Computed values

formula; symmetry; functional; remark; magnetic moment per atom [μB/atom]
K3 Ni1 O5 Sb1; No. 12; DFT-r2SCAN; the magnetic order is undecided; 0.20